1. Ca₂CuZn₃Al₄ [P4̄m2]: r2SCAN meta-GGA EFG tensor eigenvalue Vzz for Ca 0.89 ×10²¹ V/m², Ca-site field-gradient asymmetry parameter 0.38, Ca NQCC (absolute value) 0.882 MHz, Ca NQR frequency ν_NQR (highest line) 0.186 MHz, EFG tensor eigenvalue Vzz for Cu -0.77 ×10²¹ V/m², Cu-site field-gradient asymmetry parameter 0.00
2. Ca₄RuZn [C2/c]: r2SCAN meta-GGA volume per atom 29 A^3/atom
3. KEuI3 [Cmcm]: r2SCAN+rVV10 shifted to the HSE06 gap n(0) 1.82, electronic contribution to the dielectric constant 3.32, real refractive index (589 nm) 1.87, long-wavelength Δn 0.027, birefringence at 589 nm 0.041, constringence 23
4. Ca₂InRhO₆ [P2₁/c]: r2SCAN meta-GGA magnetic moment per atom 0.0 μB per atom
5. Rb₂CoPdCl₆ [R3̄m]: r2SCAN+U EFG tensor eigenvalue Vzz for Rb 0.022 ×10²¹ V/m², Rb-site field-gradient asymmetry parameter 0.00, Rb NQCC (absolute value) 0.070 MHz, Rb NQR frequency ν_NQR (highest line) 0.035 MHz, EFG tensor eigenvalue Vzz for Co 8.34 ×10²¹ V/m², Co-site field-gradient asymmetry parameter 0.00
6. Ce2Ta2O7Cl2 [C2/m]: HSE06 hybrid DFT largest magnitude of the magnetisation integrated over one Ce-centred atomic sphere 0.95 Bohr magnetons
7. Li₂Tl₃InI₆ [C2/m]: r2SCAN+rVV10 EFG tensor eigenvalue Vzz for Li -0.051 ×10²¹ V/m², Li-site field-gradient asymmetry parameter 0.27, Li NQCC (absolute value) 0.049 MHz, Li NQR frequency ν_NQR (highest line) 0.025 MHz, EFG tensor eigenvalue Vzz for In 2.64 ×10²¹ V/m², In-site field-gradient asymmetry parameter 0.49
8. CoNiSi₄ [R3̄m]: r2SCAN meta-GGA ωp 5.72 eV, vF,rms 9.60 ×10⁵ m/s, ρλ 14.8 ×10⁻¹⁶ Ω m², lowest free-carrier plasma energy 5.53 eV, largest principal plasma frequency 5.82 eV, resistivity–mean free path product along the best axis 14.2 ×10⁻¹⁶ Ω m²
9. Pt₃ZnAl₂ [P4/mmm]: r2SCAN meta-GGA (ρλ)_max (worst transport axis) 13.7 ×10⁻¹⁶ Ω m²
10. Ni₂RhIr₂ [P3̄m1]: r2SCAN meta-GGA size of the spin moment per nickel atom with spin-orbit interaction included 0.80 Bohr magnetons, size of the spin moment per rhodium atom with spin-orbit interaction included 0.20 Bohr magnetons, total spin magnetic moment with spin-orbit coupling 1.51 μB per formula unit
11. TbNiGa4 [Cmcm]: r2SCAN meta-GGA interband imaginary permittivity ε″ at 0.5 eV 76, interband imaginary permittivity ε″ at 0.75 eV 54, interband imaginary permittivity ε″ at 1 eV 38, interband imaginary permittivity ε″ at 1.25 eV 35, interband imaginary permittivity ε″ at 1.5 eV 32, interband imaginary permittivity ε″ at 2 eV 27
12. BaCa₂Se₃ [P3̄m1]: r2SCAN+rVV10 shifted to the HSE06 gap absorption threshold for vertical transitions at α = 1 μm⁻¹ 3.40 eV, calculated offset of the absorption onset above the band gap 0.73 eV, absorption threshold for vertical transitions at α = 10 μm⁻¹ 3.56 eV, direct optical absorption coefficient α at λ = 589 nm 0.00 per μm, ideal solar cell efficiency for a 0.5 μm thick absorber with direct absorption only 1.3 %